Calculated properties

Crystal & Space group & Theory & Surface energy [J/m²] \\
\hline
(112̄0) Mo₂AgNa₃O₈ surface & R3̄m & r2SCAN meta-GGA & 0.54 \\